Sr2ZrRuO6 (I4/m) | PBEsol | average DOS within approximately ±0.2 eV of the Fermi level: 0.261 states/eV per atom | spin polarization around the Fermi energy: -91.72 % | highest spin moment of any atom: 1.387 μB
BaSrHfSnO6 (Pmmm), +0.8% uniaxial strain along [010] | r2SCAN+SOC | m_e*: 0.36 mₑ
LaRu4P12 (Im-3), -1% biaxial strain in the (001) plane | PET-MAD-S 1.6 (machine-learned potential) | atomic volume: 15.3 Å3/atom
In2AlSb3 (P3m1) | rSCAN | theoretical E_g (direct): 0.497 eV
NaAg2 (Fd-3m) | LDA | lowest optical phonon frequency at Γ (imaginary shown as negative): 62.80 1/cm
SnCSi6 (P-42m), -1% biaxial strain in the (001) plane | SevenNet-l3i5 (machine-learned potential) | atomic volume: 18.9 Å3/atom
Hf2Ni2Sn (P4/mbm), +1% uniaxial strain along [001] | PBE | average Poisson strain: -0.340 %
δ-tungsten mononitride | LDA | formation enthalpy: -0.53 eV atom⁻¹ [experimental value: formation enthalpy -24.5 kJ/mol (δ, WC-type, 298 K)]